Calculated properties

LAK on r²SCAN geometries gives an O atom (bonded to 2 In and 1 Zn; 3.31 Å from the defect) at an O vacancy with one H 4.2 Å away (charge -1; as H on metal; the missing O was bonded to 2 In and 2 Zn; the metals nearest to the vacant site are In at 1.6 Å, Zn at 2.0 Å, Zn at 2.5 Å, In at 3.1 Å and Zn at 3.3 Å) in amorphous In-Zn mixed oxide with a molar In-to-Zn ratio of 1:2 (remark: such values missed their lab check; a learned potential made the glass; it may ionize in a larger cell; metals trap two of the electrons, and in HSE06 such forms are almost never as stable as charge +1) a C_Q(¹⁷O) of -3.84 MHz.